## reaction Al(acac)Cl2* → AlCl2* + acac* on Al/Cu-terminated η2-CuAl(001) (axes b < c < a), acac: acetylacetonate
rev-vdW-DF2 results
remark: this method missed its lab check; the saddle has no imaginary mode on a rigid slab; the barrier may be too low, as DFT didn't follow the whole path
forward activation barrier from the adsorbed reactant: 1.52 eV
TS energy vs. gas-phase reactant: -0.86 eV

## H-transfer step from adsorbed CHCHCHCHCCH to the Cu(111) surface, CHCHCHCHCCH* → CHCCHCHCHC* + H*
optB88-vdW//rev-vdW-DF2 results
remark: the same calculation in rev-vdW-DF2 missed its lab check
forward activation barrier from the adsorbed reactant: 0.56 eV